Crystal; Space group; Theory; Remark; Highest optical phonon frequency at Γ [cm^-1]
In4TeSeS2; Fmm2; SevenNet-0 (machine-learned potential); without LO-TO splitting; 287
Hf2TiCN2; Pm; PET-MAD-S 1.6 (machine-learned potential); without LO-TO splitting; 676
InGaPSb; P3m1; PET-MAD-S 1.6 (machine-learned potential); without LO-TO splitting; 306
ZrTa5C6; P2/m; PET-OMAD-S (machine-learned potential); without LO-TO splitting; 690